| compound | case | method | remark | result |
|---|---|---|---|---|
| N at the O site near the Al0.25Ga0.75N(0001) interface with Al2O3 on top | 1.7 Å into the amorphous Al2O3 from interface 2, the N face, (000-1), of Al0.25Ga0.75N against Al2O3, at a site bonded to 3 Al | DFT-r2SCAN | one site in one model; one charge is only metastable; the glass itself may hold the carrier; the same calculation in HSE06 missed its lab check | Fermi level position above the Al0.25Ga0.75N VBM where the stable charge state changes between +1 and 0 -0.31 eV |
| gallium dangling bond bonded to three N with Mg substituted for the gallium atom, near the interface of Si3N4 on the polar faces of Al0.25Ga0.75N | 0.6 Å into the Al0.25Ga0.75N from interface 1, the metal face, (0001), of Al0.25Ga0.75N against Si3N4 | DFT-HSE06 | one site in one model; a metastable level; the defect moves or rebonds away from this site; this method missed its lab check | Fermi level position above the Al0.25Ga0.75N VBM where the stable charge state changes between -1 and -2 3.10 eV |
| near-interface V_Ga for SiO2 on polar-face Al0.25Ga0.75N | 3.9 Å into the Al0.25Ga0.75N from interface 2, the N face, (000-1), of Al0.25Ga0.75N against SiO2, at a site bonded to 4 N | HISS | one site in one model; a metastable level in HSE06; the defect moves or rebonds away from this site; a broken-symmetry spin state; the same calculation in HSE06 missed its lab check | Fermi level position above the Al0.25Ga0.75N VBM where the stable charge state changes between +2 and +1 1.81 eV |